Simulation summary

r2SCAN+rVV10 predicts that As1 Ba4 I2 P1 (#10) has an E$_f$ of -1.73 eV/atom.
DFT-r2SCAN predicts that Cu1 Ni3 Y3 (#63) has an E$_f$ of -0.35 eV/atom.
DFT-r2SCAN predicts that La2 S5 Sc1 Zn1 (#36) has an E$_f$ of -2.09 eV/atom.
DFT-r2SCAN gives As2 Cu1 O7 Zn1 (#14) an E$_f$ of -1.29 eV/atom.
DFT-r2SCAN predicts that Al1 Cu3 Y3 (#12) has an E$_f$ of -0.29 eV/atom.
r2SCAN+rVV10 predicts that Br2 Cl2 Rb6 Se1 (#12) has an E$_f$ of -1.83 eV/atom.
DFT-r2SCAN gives ScPtAl (Pnma) an E$_f$ of -1.23 eV/atom.
DFT-r2SCAN predicts that Ti6IrZn5 (Cmmm) has an E$_f$ of -0.35 eV/atom.
DFT-r2SCAN predicts that H9 Rb2 Tc1 (#189) has an E$_f$ of -0.28 eV/atom.
DFT-r2SCAN gives Al1 Fe5 Ti4 (#123) an E$_f$ of -0.23 eV/atom.
DFT-r2SCAN gives Ga1 Hf1 (#63) an E$_f$ of -0.60 eV/atom.
DFT-r2SCAN gives Al1 H1 Na1 Sb1 (#166) an E$_f$ of -0.38 eV/atom.